First-principles data

Compound	System	Method	N_gauche in the tails [per cell]	Mean number of adsorbate–substrate bonds [per molecule]	Mean molecule–substrate oxygen–copper bond distance [Å]
clean copper (111) surface	ordered monolayer of the phosphonic acid C10H6F17O3P (R-PO(OH)2 → RPO3* + H2, R = 1H,1H,2H,2H-perfluorodecyl), 3.64 molecules/nm², 2 per cell	rev-vdW-DF2	0	6	2.18